Computed values

| compound | symmetry | system | functional | remark | top zone-centre optical mode [1/cm] |
|---|---|---|---|---|---|
| Ba2ZrTiS6 | Fm-3m | - | MACE-MPA-0 (machine-learned potential) | without LO-TO splitting | 416 |
| PbZrBa<sub>2</sub>O<sub>6</sub> | #225 | - | r²SCAN | without LO-TO splitting | 750 |
| L12 MnNi3 | Pm-3m | +2% uniaxial strain along [001], other dimensions held | HSE | without LO-TO splitting | 281 |
| iodine bromide (IBr) | #14 | - | r2SCAN+D3(BJ) | doubtful: it relaxed to a cell whose proportions differ from the given one's by over 8%; without LO-TO splitting | 224 |